P21/c Hf0.5Zr0.5O2 with 12.5% of the cations replaced by Al, charge-balanced by O vacancies at 3.12% site concentration, on a (001) polar-phase template at -2% epitaxial strain, in its own energetically favored orientation, one Hf14Zr14Al4O62 quasirandom configuration | r2SCAN+rVV10 | mean BEC of Al: 3.39 e | mean BEC of Hf: 5.10 e | mean BEC of Zr: 5.14 e | mean BEC of O: -2.53 e
wurtzite AlN containing 27.1 at.% scandium relative to total cations, cell and ions relaxed to zero stress, single Al35Sc13N48 SQS cell | r2SCAN+rVV10 | average Born effective charge of Al perpendicular to the c axis: 2.61 e | mean Z*zz of Al (z ∥ c): 2.74 e | average Born effective charge of Sc perpendicular to the c axis: 2.99 e | mean Z*zz of Sc (z ∥ c): 3.22 e | average Born effective charge of N perpendicular to the c axis: -2.71 e | mean Z*zz of N (z ∥ c): -2.87 e
polar orthorhombic (Pca21) ZrO2 with Al on 3.12% of the cation sites, Y on 3.12% of the cation sites and compensating vacancies on 1.56% of the O sites, stress-free, one quasi-random Zr30AlYO63 cell | r2SCAN+rVV10 | mean BEC of Al: 3.12 e | mean BEC of Zr: 5.34 e | mean BEC of Y: 4.00 e | mean BEC of O: -2.65 e
Si-substituted wurtzite Al0.75Sc0.25N (cation-site fraction 6.25%) with compensating cation vacancies (cation-site fraction 2.08%), (0001) film, biaxial strain ε = +3%, one quasi-random cation arrangement in an Al32Sc12Si3N48 cell | r2SCAN+rVV10 | average Born effective charge of Al perpendicular to the c axis: 2.64 e | mean Z*zz of Al (z ∥ c): 2.81 e | average Born effective charge of Sc perpendicular to the c axis: 2.97 e | mean Z*zz of Sc (z ∥ c): 3.39 e | average Born effective charge of Si perpendicular to the c axis: 3.22 e | mean Z*zz of Si (z ∥ c): 3.41 e
wurtzite AlN containing 8.33 at.% gallium relative to total cations, cell and ions relaxed to zero stress, single Al44Ga4N48 SQS cell | r2SCAN+rVV10 | average Born effective charge of Al perpendicular to the c axis: 2.54 e | mean Z*zz of Al (z ∥ c): 2.69 e | average Born effective charge of Ga perpendicular to the c axis: 2.53 e | mean Z*zz of Ga (z ∥ c): 2.68 e | average Born effective charge of N perpendicular to the c axis: -2.54 e | mean Z*zz of N (z ∥ c): -2.69 e
aluminum–cerium co-doped tetragonal Hf0.5Zr0.5O2 (P42/nmc), on 6.25% and 3.12% of cation sites respectively, with 1.56% of O sites vacant as compensation, cell and ions relaxed to zero stress, single Zr15Hf14Al2CeO63 SQS cell | r2SCAN+rVV10 (remark: the tetragonal cell is distorted, and is tetragonal only on average; the cell is held, and may deform if free) | mean BEC of Al: 3.11 e | mean BEC of Hf: 5.25 e | mean BEC of Zr: 5.33 e | mean BEC of Ce: 5.33 e | mean BEC of O: -2.62 e
P21/c HfO2 with 12.5% of the cations replaced by Al, charge-balanced by O vacancies at 3.12% site concentration, on a (111) polar-phase template at -2% epitaxial strain, in its own energetically favored orientation, one Hf28Al4O62 quasirandom configuration | r2SCAN+rVV10 | mean BEC of Al: 3.28 e | mean BEC of Hf: 5.07 e | mean BEC of O: -2.50 e
Al-doped polar orthorhombic (Pca2_1) Hf0.5Zr0.5O2 with Al on 6.25% of cation sites, compensating vacancies on 1.56% and uncompensated vacancies on 3.12% of the O sites, cell and ions relaxed to zero stress, single Hf15Zr15Al2O61 SQS cell | r2SCAN+rVV10 | mean BEC of Al: 3.43 e | mean BEC of Hf: 5.17 e | mean BEC of Zr: 5.09 e | mean BEC of O: -2.63 e
wurtzite AlN containing 33.3 at.% lutetium relative to total cations, (0001) film, biaxial strain ε = -3%, one quasi-random cation arrangement in an Al32Lu16N48 cell | r2SCAN+rVV10 | average Born effective charge of Al perpendicular to the c axis: 2.61 e | mean Z*zz of Al (z ∥ c): 2.72 e | average Born effective charge of Lu perpendicular to the c axis: 2.91 e | mean Z*zz of Lu (z ∥ c): 3.03 e | average Born effective charge of N perpendicular to the c axis: -2.71 e | mean Z*zz of N (z ∥ c): -2.82 e
6.25 cat.% Al-doped monoclinic (P21/c) HfO2 with charge-compensating vacancies on 1.56% of the oxygen sites and the dopants filling consecutive cation planes perpendicular to the c axis of the polar phase, Hf30Al2O63 supercell, zero stress | r2SCAN+rVV10 | mean BEC of Al: 3.29 e | mean BEC of Hf: 5.09 e | mean BEC of O: -2.53 e
tetragonal (P42/nmc) HfO2 with Al on 6.25% of the cation sites, compensating vacancies on 1.56% of the O sites and uncompensated vacancies on 3.12% of the O sites, stress-free, one quasi-random Hf30Al2O61 cell | r2SCAN+rVV10 (remark: the tetragonal cell is distorted, and is tetragonal only on average) | mean BEC of Al: 3.14 e | mean BEC of Hf: 5.06 e | mean BEC of O: -2.59 e
wurtzite Al0.83Sc0.17N containing 12.5 at.% gadolinium relative to total cations, cell and ions relaxed to zero stress, single Al34Sc8Gd6N48 SQS cell | r2SCAN+rVV10 | average Born effective charge of Al perpendicular to the c axis: 2.63 e | mean Z*zz of Al (z ∥ c): 2.75 e | average Born effective charge of Gd perpendicular to the c axis: 3.09 e | mean Z*zz of Gd (z ∥ c): 3.39 e | average Born effective charge of Sc perpendicular to the c axis: 3.07 e | mean Z*zz of Sc (z ∥ c): 3.31 e
polar orthorhombic (Pca21) Hf0.5Zr0.5O2 with Al on 6.25% of the cation sites and compensating vacancies on 1.56% of the O sites, (111) film, biaxial strain ε = +2%, one quasi-random cation arrangement in a Hf15Zr15Al2O63 cell | r2SCAN+rVV10 | mean BEC of Al: 3.38 e | mean BEC of Hf: 5.20 e | mean BEC of Zr: 5.27 e | mean BEC of O: -2.60 e
wurtzite AlN containing 33.3 at.% lanthanum relative to total cations, (0001) film, biaxial strain ε = -3%, one quasi-random cation arrangement in an Al32La16N48 cell | r2SCAN+rVV10 | average Born effective charge of Al perpendicular to the c axis: 2.63 e | mean Z*zz of Al (z ∥ c): 2.78 e | average Born effective charge of La perpendicular to the c axis: 3.88 e | mean Z*zz of La (z ∥ c): 4.00 e | average Born effective charge of N perpendicular to the c axis: -3.04 e | mean Z*zz of N (z ∥ c): -3.19 e
wurtzite AlN with 16.7% Ca and 16.7% Zr on the cation sublattice, (0001) film, biaxial strain ε = -1%, one quasi-random cation arrangement in an Al32Ca8Zr8N48 cell | r2SCAN+rVV10 | average Born effective charge of Al perpendicular to the c axis: 2.63 e | mean Z*zz of Al (z ∥ c): 2.73 e | average Born effective charge of Ca perpendicular to the c axis: 2.20 e | mean Z*zz of Ca (z ∥ c): 2.24 e | average Born effective charge of Zr perpendicular to the c axis: 3.80 e | mean Z*zz of Zr (z ∥ c): 3.99 e
wurtzite AlN with 8.33% Ca and 8.33% Si on the cation sublattice, (0001) film, biaxial strain ε = -1%, one quasi-random cation arrangement in an Al40Ca4Si4N48 cell | r2SCAN+rVV10 | average Born effective charge of Al perpendicular to the c axis: 2.55 e | mean Z*zz of Al (z ∥ c): 2.69 e | average Born effective charge of Ca perpendicular to the c axis: 2.18 e | mean Z*zz of Ca (z ∥ c): 2.22 e | average Born effective charge of Si perpendicular to the c axis: 3.10 e | mean Z*zz of Si (z ∥ c): 3.31 e
wurtzite Al0.83Sc0.17N with Y on 2.08% of the cation sites, stress-free, one quasi-random Al39Sc8YN48 cell | r2SCAN+rVV10 | average Born effective charge of Al perpendicular to the c axis: 2.59 e | mean Z*zz of Al (z ∥ c): 2.73 e | average Born effective charge of Y perpendicular to the c axis: 3.22 e | mean Z*zz of Y (z ∥ c): 3.22 e | average Born effective charge of Sc perpendicular to the c axis: 2.97 e | mean Z*zz of Sc (z ∥ c): 3.20 e
wurtzite Al0.83Sc0.17N containing 12.5 at.% lutetium relative to total cations, cell and ions relaxed to zero stress, single Al34Sc8Lu6N48 SQS cell | r2SCAN+rVV10 | average Born effective charge of Al perpendicular to the c axis: 2.62 e | mean Z*zz of Al (z ∥ c): 2.75 e | average Born effective charge of Lu perpendicular to the c axis: 2.76 e | mean Z*zz of Lu (z ∥ c): 3.14 e | average Born effective charge of Sc perpendicular to the c axis: 3.04 e | mean Z*zz of Sc (z ∥ c): 3.29 e
wurtzite AlN with 16.7% Zn and 16.7% Ti on the cation sublattice, (0001) film, biaxial strain ε = -2%, one quasi-random cation arrangement in an Al32Zn8Ti8N48 cell | r2SCAN+rVV10 | average Born effective charge of Al perpendicular to the c axis: 2.67 e | mean Z*zz of Al (z ∥ c): 2.78 e | average Born effective charge of Zn perpendicular to the c axis: 1.78 e | mean Z*zz of Zn (z ∥ c): 1.98 e | average Born effective charge of Ti perpendicular to the c axis: 3.56 e | mean Z*zz of Ti (z ∥ c): 3.76 e
wurtzite AlN with Zn on 16.7% of the cation sites and Zr on 16.7% of the cation sites, stress-free, one quasi-random Al32Zn8Zr8N48 cell | r2SCAN+rVV10 | average Born effective charge of Al perpendicular to the c axis: 2.64 e | mean Z*zz of Al (z ∥ c): 2.77 e | average Born effective charge of Zn perpendicular to the c axis: 1.83 e | mean Z*zz of Zn (z ∥ c): 1.96 e | average Born effective charge of Zr perpendicular to the c axis: 3.93 e | mean Z*zz of Zr (z ∥ c): 4.31 e
wurtzite AlN with 8.33% Zn and 8.33% Si on the cation sublattice, (0001) film, biaxial strain ε = -3%, one quasi-random cation arrangement in an Al40Zn4Si4N48 cell | r2SCAN+rVV10 | average Born effective charge of Al perpendicular to the c axis: 2.55 e | mean Z*zz of Al (z ∥ c): 2.68 e | average Born effective charge of Zn perpendicular to the c axis: 1.65 e | mean Z*zz of Zn (z ∥ c): 1.88 e | average Born effective charge of Si perpendicular to the c axis: 3.08 e | mean Z*zz of Si (z ∥ c): 3.33 e
wurtzite AlN with 12.5% Ca and 12.5% Hf on the cation sublattice, cell and ions relaxed to zero stress, single Al36Ca6Hf6N48 SQS cell | r2SCAN+rVV10 | average Born effective charge of Al perpendicular to the c axis: 2.61 e | mean Z*zz of Al (z ∥ c): 2.73 e | average Born effective charge of Hf perpendicular to the c axis: 3.50 e | mean Z*zz of Hf (z ∥ c): 3.92 e | average Born effective charge of Ca perpendicular to the c axis: 2.13 e | mean Z*zz of Ca (z ∥ c): 2.21 e
wurtzite AlN in which Zn replaces 18.8% of the cations and 6.25% of the N sites are left vacant for charge compensation, cell and ions relaxed to zero stress, single Al39Zn9N45 SQS cell | r2SCAN+rVV10 | average Born effective charge of Al perpendicular to the c axis: 2.51 e | mean Z*zz of Al (z ∥ c): 2.62 e | average Born effective charge of Zn perpendicular to the c axis: 1.59 e | mean Z*zz of Zn (z ∥ c): 1.88 e | average Born effective charge of N perpendicular to the c axis: -2.50 e | mean Z*zz of N (z ∥ c): -2.65 e
Hf-substituted wurtzite Al0.75Sc0.25N (cation-site fraction 6.25%) with compensating cation vacancies (cation-site fraction 2.08%), cell and ions relaxed to zero stress, single Al32Sc12Hf3N48 SQS cell | r2SCAN+rVV10 | average Born effective charge of Al perpendicular to the c axis: 2.64 e | mean Z*zz of Al (z ∥ c): 2.76 e | average Born effective charge of Sc perpendicular to the c axis: 3.00 e | mean Z*zz of Sc (z ∥ c): 3.37 e | average Born effective charge of Hf perpendicular to the c axis: 3.64 e | mean Z*zz of Hf (z ∥ c): 4.55 e